First-principles data

Crystal	Symmetry	Case	Functional	Density of electronic states g(E) within roughly 0.2 eV on either side of the Fermi level [states/eV per atom]
YWC2	Pnma	(110) surface, 7.2 Å film	DFT-PBEsol	0.434